Computed values

We ran DFT (r2SCAN) on Pd2Cu4Au3 (C2/m) and found that its shortest Cu–Au distance is 2.61 Å and its shortest Pd–Cu distance is 2.61 Å. We ran r2SCAN+rVV10 on SnHSe2 (Pm) and found that its shortest H–Se distance is 1.49 Å and its shortest Sn–Se distance is 2.49 Å. When Y3Ge5 (Fdd2) is calculated with DFT (r2SCAN), the shortest Ge–Ge bond length is 2.54 Å and the shortest Y–Ge distance is 2.95 Å. We ran DFT (r2SCAN) on Sc3Rh2Ge4 (C2/m) and found that its shortest Rh–Ge distance is 2.40 Å and its shortest Sc–Ge distance is 2.77 Å. We ran DFT (r2SCAN) on SrAu10Sn (Pmmm) and found that its shortest Au–Au bond length is 2.75 Å, its shortest Au–Sn distance is 3.04 Å and its shortest Sr–Au distance is 3.28 Å. When AgHBr3 (P-1) is calculated with r2SCAN+rVV10, the shortest H–Br distance is 1.46 Å and the shortest Ag–Br distance is 2.75 Å. When CdZnTe2 (P3m1) is calculated with r2SCAN+rVV10, the shortest Zn–Te distance is 2.64 Å and the shortest Cd–Te distance is 2.79 Å. When Mo4ZnGaC2 (P-6m2) is calculated with DFT (r2SCAN), the shortest Mo–C distance is 2.10 Å, the shortest Mo–Ga distance is 2.73 Å and the shortest Mo–Zn distance is 2.78 Å. When Lu(SeO3)Cl (Pnma) is calculated with DFT (r2SCAN), the shortest Se–O distance is 1.67 Å, the shortest Lu–O distance is 2.15 Å and the shortest Lu–Cl distance is 2.67 Å. When TiPtP (P-62m) is calculated with DFT (r2SCAN), the shortest Pt–P distance is 2.32 Å and the shortest Ti–P distance is 2.50 Å. When Ba2ZnFeO6 (Fm-3m) is calculated with r2SCAN+U, the shortest Fe–O distance is 1.88 Å, the shortest Zn–O distance is 2.10 Å and the shortest Ba–O distance is 2.82 Å. When C6H12K2MnN8O16 (P-1) is calculated with r2SCAN+U+rVV10, the shortest K–O distance is 2.69 Å.